DFT results

With harmonic transition-state theory on RPBE//rev-vdW-DF2, we obtain for the reaction CH3I* → CH3* + I* on Si-terminated MnP-type RhSi(011) (axes b < a < c) a log10 k_f(200 °C) in s⁻¹ of 5.2, a log10 k_f(300 °C) in s⁻¹ of 6.4, a log10 k_f(400 °C) in s⁻¹ of 7.3, a log10 of the backward rate constant in site⁻¹ s⁻¹ at 300 °C and unit coverages of -6.0 and a log10 of the reactive sticking probability at 300 °C of -8.8.
Calculations on CH3N(ads) → CH3(ads) + N(ads) on Si-terminated CoSi2(111) with harmonic transition-state theory on RPBE//rev-vdW-DF2 (remark: the surface itself rearranges) yield a log10 k_f(200 °C) in s⁻¹ of -12.7, a log10 k_f(300 °C) in s⁻¹ of -8.2 and a log10 k_f(400 °C) in s⁻¹ of -5.1.
With harmonic transition-state theory on r²SCAN+rVV10//rev-vdW-DF2, we obtain for the splitting of an adsorbed N2H4 molecule into 2 NH2 adspecies on Ru(10-11) (remark: the same calculation in rev-vdW-DF2 missed its lab check on barriers) a log10 k_f(200 °C) in s⁻¹ of 9.2, a log10 k_f(300 °C) in s⁻¹ of 9.9, a log10 k_f(400 °C) in s⁻¹ of 10.4, a log10 of the backward rate constant in site⁻¹ s⁻¹ at 300 °C and unit coverages of -10.0 and a log10 of the reactive sticking probability at 300 °C of 0.0.
With harmonic transition-state theory on RPBE//rev-vdW-DF2, we obtain for Co(CH2CHCH2)(CO)(a) → Co(CH2CHCH2)(a) + CO(a), CoSi(100), Co/Si termination a log10 k_f(200 °C) in s⁻¹ of 10.7, a log10 k_f(300 °C) in s⁻¹ of 11.2, a log10 k_f(400 °C) in s⁻¹ of 11.6 and a log10 of the backward rate constant in site⁻¹ s⁻¹ at 300 °C and unit coverages of 8.1.
Calculations on the elementary step TiCl* → Ti* + Cl* on the (100) surface of TiN with mixed N/Ti termination with harmonic transition-state theory on RPBE//rev-vdW-DF2 yield a log10 k_f(200 °C) in s⁻¹ of 0.4, a log10 k_f(300 °C) in s⁻¹ of 2.6, a log10 k_f(400 °C) in s⁻¹ of 4.1 and a log10 of the backward rate constant in site⁻¹ s⁻¹ at 300 °C and unit coverages of 12.5.
Calculations on the elementary step CH3CH2CH2C* + * → CH2CH2CH2C* + H* on Ir(111) with harmonic transition-state theory on rev-vdW-DF2 (remark: this method missed its lab check on barriers) yield a log10 k_f(200 °C) in s⁻¹ of 6.1, a log10 k_f(300 °C) in s⁻¹ of 7.1, a log10 k_f(400 °C) in s⁻¹ of 7.8 and a log10 of the backward rate constant in site⁻¹ s⁻¹ at 300 °C and unit coverages of 6.9.
With harmonic transition-state theory on rev-vdW-DF2, we obtain for Ta(HF)(NH)F2* → Ta(NH)F2* + HF* on the N-terminated ε-TaN(10-11) surface (remark: this method missed its lab check on barriers; freeing the products takes more than this barrier; a reactant or product has no intact minimum) a log10 k_f(200 °C) in s⁻¹ of 11.0, a log10 k_f(300 °C) in s⁻¹ of 11.2 and a log10 k_f(400 °C) in s⁻¹ of 11.4.
Calculations on MoO(HCl)N* → MoON* + HCl* on the Mo/N-terminated β-Mo2N(001) surface with harmonic transition-state theory on rev-vdW-DF2 (remark: this method missed its lab check on barriers) yield a log10 k_f(200 °C) in s⁻¹ of 7.3, a log10 k_f(300 °C) in s⁻¹ of 8.4, a log10 k_f(400 °C) in s⁻¹ of 9.1 and a log10 of the backward rate constant in site⁻¹ s⁻¹ at 300 °C and unit coverages of 8.5.
Calculations on the reaction Ti(cyclo[CCHCHCHCH])* → Ti* + cyclo[CCHCHCHCH]* on Si-terminated C49-TiSi2(021) (axes a < c < b) with harmonic transition-state theory on rev-vdW-DF2 (remark: this method missed its lab check on barriers) yield a log10 k_f(200 °C) in s⁻¹ of -10.9, a log10 k_f(300 °C) in s⁻¹ of -6.7, a log10 k_f(400 °C) in s⁻¹ of -3.7 and a log10 of the backward rate constant in site⁻¹ s⁻¹ at 300 °C and unit coverages of 5.0.
Calculations on the reaction cyclo[CH(SiCl)CHCHCHCH]* → cyclo[CH(Si)CHCHCHCH]* + Cl* on Si-terminated TiSi(210) (axes b < c < a) with harmonic transition-state theory on r²SCAN+rVV10//rev-vdW-DF2 (remark: the same calculation in rev-vdW-DF2 missed its lab check on barriers) yield a log10 k_f(200 °C) in s⁻¹ of 9.7, a log10 k_f(300 °C) in s⁻¹ of 10.3, a log10 k_f(400 °C) in s⁻¹ of 10.7 and a log10 of the backward rate constant in site⁻¹ s⁻¹ at 300 °C and unit coverages of 11.7.
With harmonic transition-state theory on RPBE//rev-vdW-DF2, we obtain for the loss of chlorine from Al(CH3CH(CH2)CH3)2Cl* to form Al(CH3CH(CH2)CH3)2* and Cl* on aluminum-terminated Al3Ta(110) (remark: a pose with a barely broken bond is lower) a log10 k_f(200 °C) in s⁻¹ of 9.2, a log10 k_f(300 °C) in s⁻¹ of 9.8 and a log10 k_f(400 °C) in s⁻¹ of 10.2.
With harmonic transition-state theory on rev-vdW-DF2, we obtain for the CH3CHC_ads → CH2CHC_ads + H_ads step on the Ru/Si-terminated surface of CsCl-type RuSi(110) (remark: this method missed its lab check on barriers) a log10 k_f(200 °C) in s⁻¹ of -0.3, a log10 k_f(300 °C) in s⁻¹ of 2.0, a log10 k_f(400 °C) in s⁻¹ of 3.7 and a log10 of the backward rate constant in site⁻¹ s⁻¹ at 300 °C and unit coverages of 4.7.
Calculations on the reaction Co(Me-amd)* → Co(CH3NC(CH3)NCH2)* + H* on Co(0001) (Me-amd: N,N'-dimethylacetamidinate) with harmonic transition-state theory on rev-vdW-DF2 (remark: this method missed its lab check on barriers) yield a log10 k_f(200 °C) in s⁻¹ of 8.6, a log10 k_f(300 °C) in s⁻¹ of 9.4, a log10 k_f(400 °C) in s⁻¹ of 10.0 and a log10 of the backward rate constant in site⁻¹ s⁻¹ at 300 °C and unit coverages of 4.4.
With harmonic transition-state theory on optB88-vdW//rev-vdW-DF2, we obtain for the reaction CHCHCH* → C2H2* + CH* on Mo(110) (remark: the same calculation in rev-vdW-DF2 missed its lab check on barriers) a log10 k_f(200 °C) in s⁻¹ of 11.1, a log10 k_f(300 °C) in s⁻¹ of 11.5, a log10 k_f(400 °C) in s⁻¹ of 11.7 and a log10 of the backward rate constant in site⁻¹ s⁻¹ at 300 °C and unit coverages of 0.7.
With harmonic transition-state theory on optB88-vdW//rev-vdW-DF2, we obtain for N(CH3)2(ads) → CH3NCH2(ads) + H(ads) on Al-terminated Al3Ti(110) (remark: the same calculation in rev-vdW-DF2 missed its lab check on barriers) a log10 k_f(200 °C) in s⁻¹ of 0.6, a log10 k_f(300 °C) in s⁻¹ of 2.8, a log10 k_f(400 °C) in s⁻¹ of 4.3 and a log10 of the backward rate constant in site⁻¹ s⁻¹ at 300 °C and unit coverages of 9.2.
With harmonic transition-state theory on rev-vdW-DF2, we obtain for the elementary step Al(Me-amd)Cl2* → AlCl2* + Me-amd* on the Al/Rh-terminated RhAl (110) facet (Me-amd: N,N'-dimethylacetamidinate) (remark: this method missed its lab check on barriers) a log10 k_f(200 °C) in s⁻¹ of 11.6, a log10 k_f(300 °C) in s⁻¹ of 11.9, a log10 k_f(400 °C) in s⁻¹ of 12.1 and a log10 of the reactive sticking probability at 300 °C of 0.0.
Calculations on the reaction CCHCHCHC* → CHCHCHC* + C* on Si-terminated hexagonal MoSi2(10-11) with harmonic transition-state theory on RPBE//rev-vdW-DF2 (remark: the saddle has no imaginary mode on a rigid slab; the surface itself rearranges; the barrier may be too low, as DFT didn't follow the whole path) yield a log10 k_f(200 °C) in s⁻¹ of -9.0, a log10 k_f(300 °C) in s⁻¹ of -5.3, a log10 k_f(400 °C) in s⁻¹ of -2.6 and a log10 of the backward rate constant in site⁻¹ s⁻¹ at 300 °C and unit coverages of -1.1.
Calculations on SiCl2CH3* → SiClCH3* + Cl* on Ni/Si-terminated NiSi(111) with harmonic transition-state theory on r²SCAN+rVV10//rev-vdW-DF2 (remark: the same calculation in rev-vdW-DF2 missed its lab check on barriers) yield a log10 k_f(200 °C) in s⁻¹ of 10.5, a log10 k_f(300 °C) in s⁻¹ of 10.9, a log10 k_f(400 °C) in s⁻¹ of 11.2 and a log10 of the backward rate constant in site⁻¹ s⁻¹ at 300 °C and unit coverages of 5.4.
Calculations on the reaction Rh(C2H4)2(acac)* → Rh(C2H4)2* + acac* on Rh(111) (acac: acetylacetonate) with harmonic transition-state theory on RPBE//rev-vdW-DF2 (remark: it probably has a faster way to split; the reactant is unbound in this method, so this means little) yield a log10 k_f(200 °C) in s⁻¹ of 9.8, a log10 k_f(300 °C) in s⁻¹ of 10.5 and a log10 k_f(400 °C) in s⁻¹ of 11.0.
Calculations on the reaction WO2F2* → WO2F* + F* on Si-terminated tetragonal WSi2(112) with harmonic transition-state theory on RPBE//rev-vdW-DF2 (remark: the barrier may be too low, as DFT didn't follow the whole path) yield a log10 k_f(200 °C) in s⁻¹ of 7.6, a log10 k_f(300 °C) in s⁻¹ of 8.4, a log10 k_f(400 °C) in s⁻¹ of 9.0, a log10 of the backward rate constant in site⁻¹ s⁻¹ at 300 °C and unit coverages of 0.1 and a log10 of the reactive sticking probability at 300 °C of 0.0.
Calculations on the reaction cyclo[C(CHCH3)CHCHCHCH]* → cyclo[C(CHCH2)CHCHCHCH]* + H* on Al/Ir-terminated IrAl(110) with harmonic transition-state theory on rev-vdW-DF2 (remark: this method missed its lab check on barriers) yield a log10 k_f(200 °C) in s⁻¹ of 7.1, a log10 k_f(300 °C) in s⁻¹ of 7.9, a log10 k_f(400 °C) in s⁻¹ of 8.6, a log10 of the backward rate constant in site⁻¹ s⁻¹ at 300 °C and unit coverages of 3.9 and a log10 of the reactive sticking probability at 300 °C of 0.0.
Calculations on the reaction SiHI2* → SiHI* + I* on Si-terminated PtSi(011) (axes b < a < c) with harmonic transition-state theory on RPBE//rev-vdW-DF2 (remark: the saddle has no imaginary mode on a rigid slab) yield a log10 k_f(200 °C) in s⁻¹ of 6.5, a log10 k_f(300 °C) in s⁻¹ of 7.5, a log10 k_f(400 °C) in s⁻¹ of 8.2 and a log10 of the backward rate constant in site⁻¹ s⁻¹ at 300 °C and unit coverages of 5.5.
With harmonic transition-state theory on RPBE//rev-vdW-DF2, we obtain for Ni(CO)3(a) → Ni(CO)2(a) + CO(a), NiAl(110), Al/Ni termination a log10 k_f(200 °C) in s⁻¹ of 9.7, a log10 k_f(300 °C) in s⁻¹ of 10.2, a log10 k_f(400 °C) in s⁻¹ of 10.6 and a log10 of the backward rate constant in site⁻¹ s⁻¹ at 300 °C and unit coverages of 8.5.
With harmonic transition-state theory on rev-vdW-DF2, we obtain for the elementary step AlHI* + * → AlH* + I* on Cu(111) (remark: this method missed its lab check on barriers; an adsorbate has partly split) a log10 k_f(200 °C) in s⁻¹ of 12.0, a log10 k_f(300 °C) in s⁻¹ of 12.0 and a log10 k_f(400 °C) in s⁻¹ of 12.1.